Simulation summary

[ωB97X-D3(BJ)] gaseous ScBrF2: dipole moment = 0.61 D
[rev-vdW-DF2] gaseous Ga2(C5H9O2)2(C4H9)4 (C5H9O2 has SMILES [O-]CC1CCCO1, C4H9 has SMILES [CH2-]C(C)C), from the crystal with space group P-1, 1 formula unit per primitive cell, hypothetical packing copied from the Al analogue: dipole moment = 0.00 D, lowest harmonic frequency ω_min = 16 cm^-1, Ga-O bond length (avg.) = 2.235 Å, Ga-C bond length (avg.) = 1.985 Å
[ωB97X-D3(BJ)] gaseous RhH(SiCl3)(C2H4)Cp: dipole moment = 5.40 D
[ωB97X-D3(BJ)] gaseous NbCl2F3: dipole moment = 0.57 D
[rev-vdW-DF2] gaseous SrC18H38N8, the monomer of Sr2(C9H19N4)4 (C9H19N4 has SMILES CC(=CC(C)=NN(C)C)[N-]N(C)C), from the P21/c structure with 2 formula units per primitive unit cell: dipole moment = 1.26 D
[ωB97X-D3(BJ)] gaseous Zr(N(CH3)2)3(HCOO): dipole moment = 0.73 D
[ωB97X-D3(BJ)] gaseous W(OH)(SH)Cl4: dipole moment = 2.09 D
[ωB97M-V without VV10//ωB97X-D3(BJ)] gaseous LaCl3(PMe3), name: trichloro(trimethylphosphine)lanthanum: dipole moment = 2.26 D
[ωB97X-D3(BJ)] gaseous ScCp2: dipole moment = 0.02 D
[ωB97X-D3(BJ)] gaseous HfH2(CH3O)2: dipole moment = 3.27 D
[ωB97M-V without VV10//ωB97X-D3(BJ)] gaseous P(NH2)(OtBu)2, name: aminobis(tert-butoxy)phosphine: dipole moment = 0.55 D
[ωB97M-V without VV10//ωB97X-D3(BJ)] gaseous Se(NHMe)(NEtMe), name: (ethylmethylamido)(methylamido)selenium: dipole moment = 2.03 D
[ωB97M-V without VV10//ωB97X-D3(BJ)] gaseous SbCl2(NEt2), name: dichloro(diethylamido)antimony: dipole moment = 3.59 D
[ωB97X-D3(BJ)] gaseous Sc(Me-amd)2I, Me-amd: N,N'-dimethylacetamidinate: dipole moment = 4.48 D
[ωB97X-D3(BJ)] gaseous In(SiHCl2)F2: dipole moment = 3.93 D
[ωB97X-D3(BJ)] gaseous Co(C2H5)Cl2I (remark: spin-contaminated; a ground state's spin is unsure): dipole moment = 3.47 D